DFT results

harmonic transition-state theory on rev-vdW-DF2 predicts that the reaction Ir(MeCp)(cod)* + O* → Ir(MeCp)* + cyclo[CH(O)CH2CH2CHCHCH2CH2CH]* on Ir(211) (cod: 1,5-cyclooctadiene) (remark: this method missed its lab check on barriers; an adsorbate's ring lies on the surface, and has nearly left its metal; a much lower path may exist) has a log10 of the forward reaction rate per site in s⁻¹ at unit coverages and 200 °C of -18.1, a log10 of the forward reaction rate per site in s⁻¹ at unit coverages and 300 °C of -12.4 and a log10 of the forward reaction rate per site in s⁻¹ at unit coverages and 400 °C of -8.3.